Computed values

* orthorhombic Hf$_5$Zr$_5$Sn$_6$ (Amm2): DFT-r2SCAN elastic constant (C44) 45.8 GPa, elastic constant (C55) 53.7 GPa, elastic constant (C66) 53.2 GPa